DFT results

Q: What does r²SCAN+U shifted to the HSE06 gap give for Ba2 Co1 O6 Te1 (C2/m, monoclinic)?
A: The n_∞ is 1.98, the ε_inf is 3.92, the refractive index at 589 nm is 2.02, the birefringence in the long-wavelength limit is 0.010, the birefringence (λ = 589 nm) is 0.010 and the V_d is 33.